Simulation summary

compound; symmetry; functional; shear modulus G [GPa]; modulus of elasticity [GPa]
Ac2CuO4; Pbcm; r2SCAN; 60; 155
C3 Cl2 Mg4 N6; P-3m1, No. 164; r²SCAN+rVV10; 19; 50
Cd1 O2 Tl2; P6_3mc, No. 186; r2SCAN; 16; 42
In11(CN2)3N9; P31m; r2SCAN; 29; 78
Al1 C1 Li1; Pnma, No. 62; r2SCAN; 129; 288
Si2TeO7; P-31c; r²SCAN+U; 54; 130
C2 Te1 Zr3; R-3m, No. 166; r2SCAN; 111; 272
Be6TeS5; P3m1; r2SCAN; 62; 151